* La5YO6Te3 (space group Imm2, orthorhombic): r2SCAN+rVV10 density 6.47 g/cm³, energy above competing phases 9 meV/atom, cohesive energy 6.66 eV/atom